- hydroxyl-covered monoclinic HfO2(-111) with OH densities of 2.3 nm⁻² (terminal) and 2.3 nm⁻² (bridging), surface O atom (bonded to 2 Hf, and to Hf of the adsorbate; 0.6 Å below the adsorbate-free surface's top heavy atom) beside the adsorbed product of the step O-HfBr3* + H2O → O-HfBr2(OH)* + HBr (earlier: HfBr4 binds at O-H and loses Br as HBr), surface coverage 0.76 nm⁻²: PBEsol ΔSCF on r²SCAN+rVV10 geometries (remark: its lab check passed, but had no case like this; the product may have lower forms) core-level O 1s binding energy (from the vacuum level of the adsorbate-free surface, calibrated to one measured line) 535.45 eV, core-level O 1s binding-energy shift (relative to the substrate's own line) 0.10 eV
- perovskite SrZrO3, (001) film at +2% biaxial strain, space group Pnma: DFT (PBEsol) (remark: not checked against measurements) lowest zone-center optical phonon (20-atom cell, no LO-TO splitting) 79 cm-1, highest zone-center optical phonon (20-atom cell, no LO-TO splitting) 757 cm-1
- aqueous cleavage of the Si-H bond of Si(OSiH3)3-H (a cluster model of silicon's native oxide) by water, associative pathway in pure water, 3 extra explicit H2O: ωB97M-V/SMD//B3LYP-D4 (remark: this method missed its lab check) electronic energy of the reactant complex relative to the separated reactants -27.5 kJ/mol, electronic energy of the first transition state relative to the separated reactants (Si-O forms and 2 H transfers) 31.9 kJ/mol, electronic energy of the intermediate relative to the separated reactants (adduct) 20.3 kJ/mol, electronic energy of the second transition state relative to the separated reactants (Si-H breaks and H transfer) 58.0 kJ/mol, electronic energy of the product complex relative to the separated reactants -92.7 kJ/mol
- amorphous SiO2 of low density, one N2 molecule, at one cell's bottleneck, in a ring of 9 Si and 9 O atoms, centred 2.59 Å from the nearest atom of the undisturbed glass, closest contact N to O 2.79 Å, at the transition state: r²SCAN+rVV10 (remark: the glass is a bond-switching model; one of the path's saddles is unconfirmed, so the barrier may be too low) Bader charge of the molecule 0.00 e, bond length in the molecule 1.112 Å, largest displacement of an atom of the glass 0.19 Å, strain energy of the glass 0.06 eV
- wz-BeO with a cation-site Mg concentration of 16.7%, zero external stress, random alloy modelled by one Be40Mg8O48 SQS, no domain walls: DFT (PBEsol) (remark: not checked against measurements) piezoelectric constant d33 4.3 pm/V, piezoelectric constant d31 -1.9 pm/V, piezoelectric constant d15 -1.7 pm/V, piezoelectric constant d33,f of a clamped film (along c) 3.05 pm/V
- amorphous TiO2 (4.1 OH/nm²) after the reaction Mo(CO)6 → Mo(CO)5* + CO, H2 adsorbed, 1.46 nm² supercell: ωB97M-V//r²SCAN+rVV10 (remark: not checked against measurements; one patch of a glass that a learned potential made) molecular adsorption energy (negative if bound) -0.08 eV
- orthorhombic As1 Co1 Hf1 (Pnma, #62), r2SCAN-optimized geometry with lattice parameters b < a < c: r²SCAN + Boltzmann transport with a constant mean free path (remark: not checked against measurements; its Fermi surface is small, so slight doping could change this greatly) transverse orbital magnetoresistance Δρ/ρ (averaged over three axes, with field times mean free path at 100 T nm) 5.1 %, transverse orbital magnetoresistance Δρ/ρ (averaged over three axes, with field times mean free path at 1000 T nm) 180 %, longitudinal orbital magnetoresistance Δρ/ρ (averaged over three axes, with field times mean free path at 100 T nm) 0.72 %, longitudinal orbital magnetoresistance Δρ/ρ (averaged over three axes, with field times mean free path at 1000 T nm) 9.9 %
- the reaction Ni(dmap)2(g) + Si2H6(g) → NiSi2(s) + 2 CH3N(CH3)CH2C(CH3)O(g) + 4 H2(g), dmap: 1-dimethylamino-2-propoxide: rev-vdW-DF2 (remark: this method missed its lab check, putting depositions too far uphill) electronic reaction energy -0.52 eV, reaction free energy with each gas at 1 bar (200 °C) -3.75 eV, reaction free energy with each gas at 1 bar (300 °C) -4.33 eV, reaction free energy with each gas at 1 bar (400 °C) -4.92 eV